Calculated properties

| formula | space group | case | theory | result |
|---|---|---|---|---|
| CdI2-type PdTe2 | - | Pd-site Al, 1-in-9 replacement | HSE06 | density of states N(E) averaged over approximately E_F ± 0.4 eV 0.347 states/eV per atom |
| (010)-oriented Al2GaIn2As5 surface | Imm2 | t_film = 6.2 Å | LDA | electron affinity (EA) 4.9 eV |